Calculated properties

r²SCAN+rVV10 predicts that Cs₂MgTe₂ (P4₂/mcm, no. 132) has a theoretical density of 4.14 g/cm³, a decomposition energy (negative if stable) of 36 meV atom⁻¹ and a cohesive energy (E_coh) of 2.93 eV/atom.
PET-MAD, in a cluster expansion on structures that the potential relaxed and DFT didn't gives CdSnAs (R3̄m, no. 166) (pair: Cd Sn) a proportion of antisites at 1000 K predicted by a cluster expansion of machine learning interatomic potential energies of 0.1 % and an ordering energy from an MLIP-based cluster expansion of 185 meV atom⁻¹.